gaseous Si(OH)(OEt)2, name: diethoxo(hydroxo)silicon by ωB97X-D3(BJ) => shortest Si–O bond length (central atom to ligand) 1.640 Å, center-to-ligand d_max(Si–O) 1.652 Å, O-Si-O bond angle (min.) 107 °, max. bond angle O-Si-O 110 °
gaseous Si(OMe)3(OAc), name: (acetato)trimethoxysilane by ωB97X-D3(BJ) => shortest Si–O bond length (central atom to ligand) 1.622 Å, center-to-ligand d_max(Si–O) 2.897 Å, O-Si-O bond angle (min.) 51 °, max. bond angle O-Si-O 151 °
gaseous Si(OMe)3(OCH2CF3) by PBE0-D3(BJ) => d_min(Si-O), central atom to ligand 1.623 Å, max. Si-O bond length (central atom to ligand) 1.637 Å, intrinsic atomic orbital (IAO) charge of the central Si atom 1.83 e, Bader charge of the central Si atom 3.27 e
gaseous Si(OMe)3(OCH2CF3)⁺, doublet, cation of: trimethoxy(2,2,2-trifluoroethoxy)silane by ωB97X-D3(BJ) => shortest Si–O bond length (central atom to ligand) 1.580 Å, center-to-ligand d_max(Si–O) 1.778 Å, O-Si-O bond angle (min.) 96 °, max. bond angle O-Si-O 119 °
gaseous Si(OMe)2(OiPr)⁻, singlet, anion of: isopropoxodimethoxosilicon by ωB97X-D3(BJ) => shortest Si–O bond length (central atom to ligand) 1.722 Å, center-to-ligand d_max(Si–O) 1.757 Å, O-Si-O bond angle (min.) 95 °, max. bond angle O-Si-O 101 °
gaseous Si(OH)(OtBu)3⁺, doublet, cation of: tris(tert-butoxy)(hydroxy)silane by ωB97X-D3(BJ) => shortest Si–O bond length (central atom to ligand) 1.599 Å, center-to-ligand d_max(Si–O) 1.762 Å, O-Si-O bond angle (min.) 101 °, max. bond angle O-Si-O 117 °
gaseous Si(OMe)3(dmp), dmp: 3-dimethylaminopropyl by PBE0-D3(BJ) => d_min(Si-O), central atom to ligand 1.635 Å, max. Si-O bond length (central atom to ligand) 1.657 Å, central-atom-to-ligand Si-C distance 1.860 Å, central-atom-to-ligand Si-N distance 2.948 Å, intrinsic atomic orbital (IAO) charge of the central Si atom 1.66 e, Bader charge of the central Si atom 3.16 e
gaseous Si(OH)2(OEt)⁺, singlet, cation of: ethoxodihydroxosilicon by ωB97X-D3(BJ) => shortest Si–O bond length (central atom to ligand) 1.550 Å, center-to-ligand d_max(Si–O) 1.573 Å, O-Si-O bond angle (min.) 118 °, max. bond angle O-Si-O 121 °
silica (space group P3121), α-quartz-type, [0001] compressive loading, uniaxial stress conditions by r2SCAN meta-GGA (remark: past the first instability in r2SCAN) => shortest Si–O bond length at peak stress among bonds present in the unstrained crystal 1.61 Å, max. Si-O interatomic distance at max. stress (zero-strain neighbor list) 1.61 Å
gaseous Si(OMe)3(OtBu)⁺, doublet, cation of: (tert-butoxy)trimethoxysilane by ωB97X-D3(BJ) => shortest Si–O bond length (central atom to ligand) 1.597 Å, center-to-ligand d_max(Si–O) 1.743 Å, O-Si-O bond angle (min.) 100 °, max. bond angle O-Si-O 117 °
gaseous Si(OH)2(OMe), name: dihydroxo(methoxo)silicon by ωB97X-D3(BJ) => shortest Si–O bond length (central atom to ligand) 1.637 Å, center-to-ligand d_max(Si–O) 1.648 Å, O-Si-O bond angle (min.) 107 °, max. bond angle O-Si-O 109 °